Simulation summary

With DFT (r2SCAN), we obtain for model 2 of the a-SiO2/a-InGaZnO4 interface with a nearby oxygen vacancy (3.4 Å into the a-InGaZnO4 from interface 2) (remark: one site in one model; the glass itself may hold the carrier; includes a wider rearrangement of the stack; a lower structure may be missing; the same calculation in HSE06 missed its lab check) a transition level above valence band of amorphous InGaZnO4 (+2/0) of 1.36 eV.